Calculated properties

With HSE06, we obtain for the (100) surface of CoNi2Au3Sn6 (C2/m) (6.3 Å film) (remark: doubtful: it includes the strain energy of another functional's geometry) a γ<sub>surf</sub> of 1.16 J m-2.